Simulation summary

HfSnO4 (P2/c, #13), ε_biax = -2.4% in the (010) plane by SevenNet-l3i5 (machine-learned potential) => volume 13.9 Å3/atom